Computed values

Pd8PTe2 [C2/m] | r2SCAN | reflectance at 450 nm: 43 % | reflectance at 550 nm: 46 % | reflectance at 633 nm: 51 % | reflectance at 650 nm: 51 %
TaMnPt2 [P4/mmm] | r2SCAN | reflectance at 450 nm: 57 % | reflectance at 550 nm: 56 % | reflectance at 633 nm: 59 % | reflectance at 650 nm: 59 %
Mn6FeCo [P4/mmm] | r2SCAN | Mn–Fe nearest-neighbor distance: 2.56 Å | dNN(Mn–Mn): 2.56 Å | Mn–Co nearest-neighbor distance: 2.57 Å
Rb2Sn2O3 [R-3m] | r2SCAN | mean Bader basin volume V_Bader of Rb: 26.8 Å³ | mean Bader basin volume V_Bader of Sn: 29.5 Å³ | mean Bader basin volume V_Bader of O: 16.9 Å³
RbLiTlBi [R3m] | r²SCAN+rVV10 | total DOS at the Fermi energy calculated with SOC: 0.03 per eV per atom
CoPO4 [Pna21] | r²SCAN+U shifted to the HSE06 gap | direct absorption onset at α = 1 μm⁻¹: 3.18 eV | calculated onset–gap separation (E_onset − E_gap): 0.00 eV | direct absorption onset at α = 10 μm⁻¹: 3.30 eV | direct absorption coefficient at 589 nm: 0.00 per μm | ideal solar cell efficiency for a 0.5 μm thick absorber with direct absorption only: 2.9 %
K6CaCl8 [Fm-3m] | r²SCAN+rVV10 | mean Bader basin volume V_Bader of K: 21.3 Å³ | mean Bader basin volume V_Bader of Ca: 13.1 Å³ | mean Bader basin volume V_Bader of Cl: 37.1 Å³
Rb2KEuF6 [P21/c] | r2SCAN | Eu–F nearest-neighbor distance: 2.23 Å | K–F nearest-neighbor distance: 2.60 Å | Rb–F nearest-neighbor distance: 2.80 Å